DFT results

formula & system & functional & remark & result \\
\hline
periclase (magnesia) & Tc-on-Mg substitution (Tc_{Mg}), lowest formation energy configuration for each q & HSE06 & the supercell may bias an open shell's anisotropy; not checked against measurements & change in defect formation energy at -1.5% volumetric strain under hydrostatic deformation, charge state 0 46 meV; change in defect formation energy at +1.5% volumetric strain under hydrostatic deformation, charge state 0 -42 meV; strain-induced change in formation energy of the defect in charge state 0, most favourable orientation, (001) biaxial strain of -2% 69 meV; strain-induced change in formation energy of the defect in charge state 0, most favourable orientation, (001) biaxial strain of +2% -76 meV; ΔE_form (-1% strain, uniaxial stress ∥ [110], q = 0, most stable orientation) 10 meV; ΔE_form (+1% strain, uniaxial stress ∥ [110], q = 0, most stable orientation) -25 meV \\
Ta(OMe)5 adsorbed on α-cristobalite SiO2(101) with 4.9 single silanols per nm² & associative (non-dissociative) adsorption at 0.61 nm⁻² & rev-vdW-DF2//r²SCAN+rVV10 & the same calculation in r2SCAN+rVV10 missed its lab check; counts from the monomer, though the vapour can be largely dimers & E_slab+ads − E_slab − E_ads,free -1.19 eV \\
the reaction B2* → 2 B* on Si-terminated tetragonal WSi2(112) & - & harmonic transition-state theory on rev-vdW-DF2 & this method missed its lab check on barriers; the surface itself rearranges; the barrier may be too low, as DFT didn't follow the whole path & 200 °C forward rate constant, log10(k/s⁻¹) -4.1; 300 °C forward rate constant, log10(k/s⁻¹) -1.1; 400 °C forward rate constant, log10(k/s⁻¹) 1.0 \\
gaseous GeCl2(CO)⁺ & doublet, cation of: carbonyldichlorogermanium & ωB97X-D3(BJ) & - & r(Ge-Cl) (center to ligand) 2.086 angstrom; Ge–C interatomic distance 2.252 angstrom; C–Ge–Cl valence angle 98 deg; angle subtended at Ge by two Cl atoms 117 deg \\
perovskite-phase SrTiO3 with Ta occupying 1 of the Ti sites and N occupying 1 of the O sites in 8 formula units & zero-stress geometry in P1, lowest-energy atomic arrangement found, axes chosen so that apc ≤ bpc ≤ cpc & PBEsol & the same calculation in PBEsol on the r2SCAN+rVV10 structure missed its lab check & high-frequency dielectric constant along a 6.15; optical dielectric constant along the b axis 6.11; ε∞ along c 6.45 \\
the gas-phase dissociative ionization e⁻ + AlH3(PMe3) → AlH3⁺ + PMe3 + 2 e⁻ & - & B2GP-PLYP-D3(BJ)//ωB97X-D3(BJ) & not checked against measurements & reaction threshold energy from thermochemistry at 0 K 11.45 eV \\
gaseous ZnCl(OSiH3) & name: chloro(siloxo)zinc & ωB97M-V without VV10//ωB97X-D3(BJ) & - & total dipole moment 0.18 D \\
wurtzite aluminum nitride & nitrogen–aluminum divacancy (V_{N}–V_{Al}), charge 0, atom: N with 3 Al at 1.78 to 1.80 Å, 2.1 Å from the defect & PBEsol ΔSCF on r²SCAN geometries & such values missed their lab check & N 1s core-electron binding energy shift (ΔCEBE) relative to the pristine lattice -1.81 eV \\
gas-phase dissociative ionization e⁻ + VEtCl3 → VEtCl2⁺ + Cl + 2 e⁻ & - & B2GP-PLYP-D3(BJ)//ωB97X-D3(BJ) & not checked against measurements; spin-contaminated & reaction threshold energy from thermochemistry at 0 K 11.55 eV \\
CHCHC adsorbed on Si-terminated Mo3Si(110) & - & rev-vdW-DF2 & - & net QTAIM charge on the adsorbate -1.98 e; change in work function due to adsorption of one adsorbate per 1.35 nm² -0.13 eV; top harmonic vibrational frequency of the adsorbed species 3057 cm^-1 \\
ion-pair production in the gas phase (e + WF3(OH) → WF2(OH)⁺ + F⁻ + e) & - & PBE0-D3(BJ)//ωB97X-D3(BJ) & not checked against measurements; a ground state's spin is unsure & reaction threshold energy from thermochemistry at 0 K 9.79 eV \\
Si(100)-(2×1), with one H on each dimer atom & reaction Si-H* + Hf(MeCp)2Me(OMe) → Si-Hf(MeCp)2Me* + MeOH (Hf(MeCp)2Me(OMe) = methoxo(methyl)bis(methylcyclopentadienyl)hafnium), 1.18 nm² cell & r²SCAN+rVV10 & - & d(Hf–Si) of the new bond in the product 2.85 angstrom \\
gaseous RhF2Cl⁺ & quartet, cation of: chlorodifluororhodium & ωB97X-D3(BJ) & - & harmonic frequency 1 of 6 (lowest to highest) 152 cm^-1; harmonic frequency 2 of 6 (lowest to highest) 174 cm^-1; harmonic frequency 3 of 6 (lowest to highest) 209 cm^-1; harmonic frequency 4 of 6 (lowest to highest) 398 cm^-1; harmonic frequency 5 of 6 (lowest to highest) 730 cm^-1; harmonic frequency 6 of 6 (lowest to highest) 795 cm^-1 \\
the gas-phase dissociation WHF4 → WHF3 + F & - & CCSD(T)//ωB97X-D3(BJ) & not checked against measurements & 0 K bond dissociation energy 4.88 eV \\
isolated system of one neutral sodium atom and one neutral krypton atom & energies in the center-of-mass system, collision at zero impact parameter, lowest state found & scalar-relativistic Hartree-Fock & not checked against measurements & internuclear separation at closest approach for E = 1000 eV 0.4678 angstrom; internuclear separation at closest approach for E = 3000 eV 0.3062 angstrom \\
the gas-phase dissociative electron attachment e⁻ + AlH(nPr) → AlH + nPr⁻ & - & r²SCAN-D4//ωB97X-D3(BJ) & not checked against measurements & reaction threshold energy from thermochemistry at 0 K 2.08 eV \\
baddeleyite (zirconium oxide) & H-C pair (H_{i}–C_{O}), charge 0, spin 1/2, on the O site with 3 Zr at a mean 2.09 Å, about C1 symmetry, nucleus: H with 1 C at 1.10 Å and 1 Zr at 2.25 Å, part of the defect, 1.1 Å from the atom with the most spin & DD-PBE0 on HSE06 geometries & this charge is never the stable one & A_iso(¹H) -35.7 MHz; ¹H anisotropic hyperfine constant b (A∥ = a + 2b) -15.8 MHz; Voronoi atomic spin population ρ 0.064 electrons \\
dissociation of adsorbed CNC(CH3)NCHO into adsorbed CNC(CH3)NCO and H on Ir(111) & - & optB88-vdW//rev-vdW-DF2 & the same calculation in rev-vdW-DF2 missed its lab check & barrier height from the adsorbed reactant to the transition state 0.78 eV \\
Cl in place of one Si atom in the top plane of the Si/Ti-terminated C54-TiSi2(131) surface & axes a < b < c, Cl relaxes off the site & BEEF-vdW on rescaled rev-vdW-DF2 geometries & the same calculation in rev-vdW-DF2 missed its lab check on pure metals & substitution energy of Cl for Si (Cl referenced to gas-phase HCl minus ½ H2, Si to solid Si) -1.59 eV; energy change on moving the impurity to this site from an equivalent site 4.6 Å below the surface -3.59 eV \\
amorphous indium gallium zinc oxide with an atomic ratio of In:Ga:Zn = 4:2:3 & Zn atom (bonded to 4 O at 1.91 to 2.00 Å), defect-free, melt-quenched sample 4 & r²SCAN with semicore states & such values missed their lab check; a learned potential made the glass & ⁶⁷Zn quadrupole coupling constant (C_Q) -17.3 MHz \\
the gas-phase dissociative ionization e⁻ + Ge(SiH3)2 → Ge(SiH3) + SiH3⁺ + 2 e⁻ & - & B2GP-PLYP-D3(BJ)//ωB97X-D3(BJ) & not checked against measurements & reaction threshold energy from thermochemistry at 0 K 10.51 eV \\
the Σ11 (110) twist grain boundary in bcc Ta & - & PBEsol & not checked against measurements; the work of separation may be too high & work of separation, W_sep 4.51 J/m² \\
clean Si(001)-(2×1) surface with one Ga substituted just below the reaction site & reaction SiH3CH3(g) → SiH2CH3* + H* (dissociative adsorption) at the two atoms of one dimer (bare Si and bare Si), periodic surface cell, 2.36 nm² & r²SCAN+rVV10 & - & TS distance between the two Si atoms that become bonded 2.79 angstrom; transition-state interatomic distance of the H–Si bond made in the reaction 1.57 angstrom; transition-state interatomic distance of the Si–H bond broken in the reaction 1.78 angstrom; lower bound on ν‡ (imaginary mode, absolute value) 170 cm^-1 \\
cubic rocksalt (B1) AlN with zinc and hafnium substituting 8.33% and 8.33% of the cations, respectively & unstressed, disorder represented by a single Al40Zn4Hf4N48 quasirandom cell & r2SCAN & not checked against measurements & cell parameter a 4.126 angstrom \\